Calculated properties

compound & symmetry & system & method & remark & result & measured \\
\hline
monoclinic La8As3PSe4 & C2, No. 5 & - & optPBE-vdW & - & calculated band gap 0.00 eV & - \\
monoclinic MoAs2 & C2/m, No. 12 & Ca_Mo, 16.7% Ca & GGA-PBEsol & - & density of states within about 0.4 eV of the Fermi level 0.358 states/eV per atom & - \\
Ag3Pt2 & - & (110)-oriented slab, about 9 Å thick ({210} on the underlying cubic axes) & rev-vdW-DF2 & - & density of states within about 0.2 eV of the Fermi level 0.588 states/eV per atom & - \\
cubic Zn3BeTe4 & P-43m, No. 215 & - & r²SCAN & - & energy of formation -0.54 eV per atom & - \\
α-WLa2O6(100) surface & - & 11.0 Å film & BLYP & - & electron affinity 3.78 eV & - \\
KCu4S3 & P4/mmm & neutral K vacancy, 32-atom cell & GGA-PBEsol & - & density of states within about 0.4 eV of the Fermi level 0.565 states/eV per atom & - \\
Hf2AlN MAX phase & P63/mmc & - & HSE & - & density of states within about 0.2 eV of the Fermi level 0.288 states/eV per atom & - \\
cubic SnS2 & Fd-3m, No. 227 & - & LAK & - & calculated widest gap near the Fermi level 1.847 eV; calculated gap between filled and empty levels 1.847 eV & SnS2 (hexagonal, P-3m1): band gap = 2.3 eV \\
orthorhombic PtZrGe(001) surface & Pnma, No. 62 & 7.7 Å film & r²SCAN & - & work function 4.02 eV & - \\
rhombohedral BiTlNa2I6 & R3, No. 146 & neutral V_Na (site 2 of 2), 30-atom cell & r²SCAN+D3(BJ) & doubtful: the moment doesn't fit the electron count, so bands are partly filled on this k-mesh & net spin moment of the cell 0.777 μB; largest spin moment on one atom 0.144 μB & - \\
Rh2Ni & P-3m1 & (10-10) surface, 9.1 Å film & r²SCAN & - & net moment 0.46 μB per atom & - \\
monoclinic Bi2Se3O10 & C2/c, No. 15 & As_Bi, 1 in 4 & HSE & - & calculated widest gap near the Fermi level 5.153 eV; calculated gap between filled and empty levels 5.153 eV & - \\